formula; system; method; remark; Ea from the adsorbed reactant [eV]
the reaction CH3NC* → CH2NC* + H* on Ru(0001); -; rev-vdW-DF2; this method missed its lab check; 0.73
dissociation of adsorbed MoO₂Cl₂ into adsorbed MoOCl₂ and O on NH-precovered Mo(110) (7.1 NH per nm²); 1.12 nm² of surface per periodic cell; r2SCAN+rVV10//rev-vdW-DF2; "the same calculation in rev-vdW-DF2 missed its lab check on clean surfaces' barriers; the layer rearranges into a higher form than its reference, and a lower one may exist; an adsorbed state may be short-lived; it may split as it lands; the layer has a lower arrangement that the search missed; the search may have missed a lower arrangement of the layer"; 0.44